Calculated properties

The (112̄0) facet of Li₄Mo₃CrSi₄B₄P₁₆ in R3m (NM calculation) was studied in r2SCAN, where its work function equals 4.83 eV.
The (110) facet of ErIrBe₄ in F4̄3m was studied in r2SCAN, where its work function equals 3.75 eV.
Within r2SCAN, the (130) surface of Ti4N5 in I4/m is found to have a work function of 3.72 eV.
Within r2SCAN, the (10-17) surface of SrPd2Ge in R-3m is found to have a work function of 2.93 eV.